hexagonal lanthana (P-3m1, #164), Ag-on-La substitution (Ag_La) | DD-RSH-CAM (remark: a further charge may be stable; a lower state may be missing) | lowest stable net charge: -4 e
rutile titanium dioxide (P4₂/mnm, #136), Re-on-Ti substitution (Re_Ti) | DD-RSH-CAM (remark: spin-orbit coupling matters here, and is left out; a charge may not be stable; less sure for a partly filled d or f shell) | ε(+/0) − E_v: 2.49 eV | donor ionization energy (+/0): 1.63 eV
Si–N bond cleavage in SiF₃-NHSiH₃ (silicon nitride cluster model) via acid hydrolysis with aqueous H₃O⁺, no further explicit waters, etchant at 1 mol/L, associative path | DLPNO-CCSD(T)/CBS//B3LYP-D4 plus ωB97M-V/SMD solvation (remark: this method missed its lab check; with so few waters the separated reactants lie too high, so the etchant seems too reactive) | Gibbs energy change ΔG for forming the prereaction complex from the separated reactants at 25 °C: 20.7 kJ/mol | Gibbs energy of activation Δ‡G for TS1 measured from the isolated reactants (formation of the Si-O bond, 25 °C): 25.6 kJ/mol | free energy ΔG of the reaction intermediate referenced to infinitely separated reactants (adduct, 25 °C): -12.4 kJ/mol | Gibbs free energy of TS2 (Si–N bond cleavage with H transfer) relative to the separated reactants at 25 °C: 79.1 kJ/mol | Gibbs free energy of the product complex relative to the separated reactants at 25 °C: -79.6 kJ/mol
gas-phase dissociative electron attachment e⁻ + BMe3(PMe3) → BMe2(PMe3) + CH3⁻ | B2GP-PLYP-D3(BJ)//ωB97X-D3(BJ) (remark: not checked against measurements) | E_th (thermochemical, 0 K): 3.60 eV
aqueous conversion of [Ni(C6H18N4)(H2O)2]²⁺ (octahedral, triplet, ligand bound by 4 amine N) to [Ni(C6H18N4)]²⁺ (square planar, singlet, ligand bound by 4 amine N), balanced by liquid water; ligand, in any protonation state: triethylenetetramine | PBE0-D3(BJ)/SMD//B3LYP-D4 with no outer waters (remark: not checked against measurements) | standard Gibbs free energy change at 25 °C: 22.3 kJ/mol
a-Ta₂O₅, one Kr atom, at one cell's lowest site, centred 3.22 Å from the nearest atom of the undisturbed glass, closest contact Kr to O 3.25 Å | r2SCAN+rVV10 (remark: not checked against measurements; a learned potential made the glass) | incorporation energy E_inc (free-gas reference, negative means bound): -0.37 eV | zero-point energy correction to the solution energy: 0.01 eV
[VF(OH)₂(H₂O)₃] in aqueous solution, octahedral, triplet | B3LYP-D4/C-PCM with no outer waters | oxygen–hydrogen bond length for the most positive hydrogen: 0.971 angstrom | ZPE correction: 265.2 kJ/mol | co-ordination number of the vanadium centre: 6
near-interface H interstitial in HfO₂/Ge(001), 1.4 Å into the amorphous HfO2 from interface 2, the lower (001) face of Ge against HfO2, bonded to 1 O at charge +1, bonded to 2 Hf at charge -1 | HISS (remark: one site in one model; shallow levels aren't counted) | charge state stable for all Fermi levels in the Ge band gap: 1 e
Si3N4 on the polar faces of Al0.25Ga0.75N, Al atom (bonded to 1 H at 1.76 Å and 4 N at 1.94 to 1.99 Å; bonded to the added H; 4.0 Å into the Al0.25Ga0.75N from the interface at the N face (000-1) of Al0.25Ga0.75N) at interstitial H (charge -1; 4.6 Å into the Al0.25Ga0.75N from the interface at the N face (000-1) of Al0.25Ga0.75N) in a stack | HSE06 ΔSCF (remark: atoms' shifts narrowly missed their lab check; one small model of the interface; the frozen core made Al's shifts 12% off in test molecules) | Al 2p binding energy shift with respect to the same atom without the defect: -0.66 eV
interstitial H in amorphous In2O3 (in cells of 150 atoms), 150-atom sample no. 4 | HSE06 (relaxed in HSE06) + transition-state theory with r2SCAN prefactors (remark: a learned potential made the glass; the activation energy is too high, to judge by measurements on In-Ga-Zn oxides) | activation energy of diffusion for the defect in the +1 charge state, 100–400 °C: 1.19 eV | Arrhenius pre-exponential of the diffusivity as log10(D_0 in cm²/s), q = +1, T = 100–400 °C: -1.2
gaseous SnBr2I, name: dibromoiodotin | G0W0@ωB97X-D3(BJ)//ωB97X-D3(BJ) (remark: not checked against measurements) | ionisation energy of occupied level 7, counted from the highest, degenerate levels grouped: 11.8 eV | ionisation energy of occupied level 8, counted from the highest, degenerate levels grouped: 12.1 eV | ionisation energy of occupied level 9, counted from the highest, degenerate levels grouped: 12.4 eV | ionisation energy of occupied level 10, counted from the highest, degenerate levels grouped: 12.5 eV | ionisation energy of occupied level 11, counted from the highest, degenerate levels grouped: 12.7 eV | ionisation energy of occupied level 12, counted from the highest, degenerate levels grouped: 15.7 eV
bare m-HfO₂(-111) surface with HF added (0.8 per nm²), recoil ejection of F from the surface, kick along the outward normal to the F atom, which has 2 F-Hf bonds to the surface and lies 0.81 Å below the highest atom, 1.31 nm² cell at 0 K, one trajectory after a recoil of 8.47 eV | r2SCAN molecular dynamics (remark: the fragment may still share charge with the slab where its flight was stopped) | pull-back force on F at 5.91 fs: 2.68 eV/Å | pull-back force on F at 12.35 fs: 2.81 eV/Å | pull-back force on F at 18.33 fs: 2.36 eV/Å | pull-back force on F at 26.37 fs: 1.71 eV/Å | pull-back force on F at 35.26 fs: 1.20 eV/Å | pull-back force on F at 44.26 fs: 0.88 eV/Å
amorphous indium-zinc oxide (1:1 In:Zn), O atom (bonded to 2 In and 2 Zn; 3.25 Å from the defect) at an O vacancy (charge +2; the missing O was bonded to 1 In and 2 Zn; nearest metals Zn at 2.0 Å, In at 2.1 Å, Zn at 2.4 Å, Zn at 3.4 Å and Zn at 3.4 Å) | r2SCAN (remark: such values missed their lab check; a learned potential made the glass; includes a lasting rearrangement of the glass) | ¹⁷O quadrupole coupling constant (C_Q): 0.76 MHz | electric field gradient asymmetry parameter: 0.76
Q³ α-cristobalite SiO₂(101) surface (4.9 SiOH nm⁻²), band of the bend of OH bonded to Si (mixed with the Si-O stretch of OH bonded to Si; motion of the slab's own bonds; 2 modes per cell) at the reacting site before the step O-H* + SiMe3(OEt) → O-SiMe2(OEt)* + CH4, 1.6 nm² cell | PBEsol (remark: not checked against measurements; rough, from few k-points) | infrared band strength per cell, summed over the two in-plane axes: 190 km/mol
TaAs (I41md), free-standing 1.62 nm diameter [110] nanowire, 58 atoms per repeat, as Ta29As29 | RPBE on rescaled r2SCAN geometries (remark: partly reconstructed from the ideal cut; a lower structure may have been missed) | density of states at the Fermi level: 0.467 states/(eV atom)
molybdenum phosphide (MoP) (P-6m2, #187), dissolved Cd, rich limits set by the pure elements or spontaneous vacancies, ignoring other compounds | r2SCAN (remark: this method missed its lab check) | Mo-rich equilibrium activation enthalpy of diffusion via V_P, with its most stable site as the zero of energy: 3.58 eV | Q (V_P mechanism, equilibrium, P-rich, from the most stable site): 6.74 eV
an intermediate of the gas-phase ligand exchange WH2(O)Cl2 + BH3 → WH3(O)Cl + BH2Cl, singlet, with both the old and the new bonds | ωB97X-D3(BJ) | r_W–Cl (bond cleaved in the reaction): 2.62 angstrom | Mayer bond index of the W-Cl bond that the reaction cleaves: 0.34 | r_B–H (bond cleaved in the reaction): 1.30 angstrom | Mayer bond index of the B-H bond that the reaction cleaves: 0.59 | W-H bond distance (bond that forms during the reaction): 1.89 angstrom | Mayer bond order (MBO) of the W–H bond created during the reaction: 0.35
one Se atom on free-standing graphene with a divacancy whose 4 rim atoms each carry one H | r2SCAN+rVV10 (remark: barely checked against measurements; a lower state that displaces an atom of the sheet isn't counted) | E(host) + E(free atom) − E(host + atom) at the lowest-energy site: 1.15 eV
gaseous MoO2H(iPr-amd), name: (N,N'-diisopropylacetamidinato)hydridodioxomolybdenum | binary-encounter-Bethe (BEB) theory on G0W0 levels//ωB97X-D3(BJ) (remark: not checked against measurements) | total ionisation cross section σ_ion for 70 eV electrons: 34.3 Å² | total ionisation cross section σ_ion for 100 eV electrons: 33.8 Å² | total ionisation cross section σ_ion for 200 eV electrons: 27.3 Å² | total ionisation cross section σ_ion for 500 eV electrons: 16.3 Å² | total ionisation cross section σ_ion for 1000 eV electrons: 9.91 Å²
substitutional Re on the Ti site in amorphous Ti₄₇N₃₃O₂₀, mean over sites | PBEsol on r2SCAN geometries (remark: not checked against measurements; a learned potential made the glass; sites were chosen for an easy hop of the host's atom) | E_b(solute–V_Ti), neighbouring pair, positive for attraction: -0.04 eV
beryllium selenide (BeSe) (F-43m, #216), (100)-oriented surface, 18.1 Å slab, relaxed in the 1×1 cell, cut between atomic planes 1.29 Å apart, with Se outermost on one side and Be on the other, on the side cut with Se outermost, for the Be atom 1.24 Å below the outermost atom | r2SCAN (remark: may depend on the slab's thickness) | outward relaxation relative to the bulk-terminated position: 0.02 angstrom | magnitude of the lateral shift from the unrelaxed bulk position: 0.00 angstrom | QTAIM atomic charge: 1.61 e | d_min(Be-Se): 2.209 angstrom | magnetic moment on the atom: 0.00 Bohr magnetons
pristine (111) facet of Cu, ordered monolayer of the phosphonic acid C10H6F17O3P (R-PO(OH)2 → RPO3H* + ½ H2, R = 1H,1H,2H,2H-perfluorodecyl), 2.6 molecules per nm², 1 per cell | r2SCAN+rVV10 on rev-vdW-DF2 geometries (remark: this kind of calculation missed its lab check; such changes were mostly too negative) | coating-induced work function change: -0.23 eV
Si(111) surface capped with one H per outermost atom and then modified by adding HF at an areal density of 1.7 nm⁻², recoil ejection of Si from the surface, kick along the outward normal to the Si atom and not to its ligands, which has 1 Si-Si, 2 Si-F and 1 Si-H bonds to the surface or its ligands and lies 0.65 Å below the highest atom, 1.15 nm² cell at 0 K | r2SCAN (remark: on a coarse k-mesh that may miss the band edges) | theoretical band-gap energy of the slab before the impulse is applied: 1.53 eV
adsorbate-free MgO(100), ordered monolayer of the alcohol C18H38O (R-OH → RO* + H*, R = octadecyl, H* on a surface anion) | BEEF-vdW on rev-vdW-DF2 geometries (remark: not checked against measurements; a small difference, which magnifies errors; at one density or more, protons moved, so the layer isn't quite the equation's product) | ΔE_rxn per additional molecule for a coverage change from 3.25 to 3.79 nm⁻² (exothermic if negative): -1.7 eV | ΔE_rxn per additional molecule for a coverage change from 3.79 to 4.55 nm⁻² (exothermic if negative): -1.9 eV
zincblende zinc sulphide (F-43m, #216), Ba-on-Zn substitution (Ba_Zn) | HSE06 (remark: a charge may not be stable; the host's gap may be too narrow) | ε(2+/+) − E_v: 0.20 eV | E_c − ε(2+/+): 3.18 eV | ε(+/0) − E_v: 0.22 eV | donor ionization energy (+/0): 3.16 eV
amorphous indium-gallium oxide (1:2 In:Ga), O atom (bonded to 1 In and 2 Ga; 2.95 Å from the defect) at interstitial H (charge -1; as H on metal; nearest metals Ga at 1.5 Å, Ga at 1.9 Å, Ga at 2.8 Å, In at 3.0 Å and Ga at 3.1 Å) | r2SCAN (remark: such values missed their lab check; a learned potential made the glass; usually not the lowest form at this charge) | ¹⁷O quadrupole coupling constant (C_Q): 5.38 MHz | electric field gradient asymmetry parameter: 0.15
MoSSe homobilayer with atomic sequence Se-Mo-S-S-Mo-Se from the bottom, on the sliding pathway from AbA BcB to AbA CaC, under a vertical pressure of 1 GPa, sites lettered from the bottom, anions in capitals | LDA (remark: not checked against measurements) | γ_DW (shear, Frenkel-Kontorova): 1.280 eV/nm | tensile domain-wall energy per unit length in the FK model: 2.046 eV/nm | tensile domain-wall width w from the Frenkel-Kontorova (FK) model: 4.66 nm
corundum (aluminum oxide), C–Cl complex (C_O–Cl_O), charge 0, spin 1/2, about C1 symmetry, nucleus: O with 4 Al at 1.86 to 1.96 Å, 2.69 Å from the atom with the most spin | HSE06 | net p-electron spin within the atom's projector augmented-wave sphere: 0.026 electrons
Zn(C₂H₅)₂F(a) → Zn(C₂H₅)₂(a) + F(a) on the W(110) facet | r2SCAN+rVV10//rev-vdW-DF2 (remark: this method puts whole depositions too far uphill; an adsorbate has partly split) | energy change of the surface reaction, each species adsorbed on its own: -0.22 eV
amorphous In-Zn oxide (In:Zn = 2:1), O atom (bonded to 2 In and 1 Zn at 1.89 to 2.21 Å), defect-free, quenched sample 6 | r2SCAN with semicore states (remark: such values missed their lab check; a learned potential made the glass) | ¹⁷O quadrupole coupling constant (C_Q): 4.51 MHz
zincblende silicon carbide, C–O complex (C_Si–O_C), 3C polytype, charge +1, spin 1/2, about C3v symmetry, nucleus: Si with 4 C at 1.87 to 1.94 Å, 3.05 Å from the atom with the most spin, mean of 6 alike | HSE06 (remark: the isotropic part lacks core polarization) | ²⁹Si principal hyperfine coupling constant (smallest in magnitude): -11.8 MHz | median-magnitude eigenvalue of A(²⁹Si): -12.4 MHz | ²⁹Si principal hyperfine coupling constant of largest magnitude: -18.4 MHz
amorphous indium-zinc oxide (1:2 In:Zn), Zn atom (bonded to 4 O at 1.90 to 2.03 Å), defect-free, quenched sample 6 | LAK on r2SCAN geometries (remark: such values missed their lab check; a learned potential made the glass) | ⁶⁷Zn C_Q: 20.1 MHz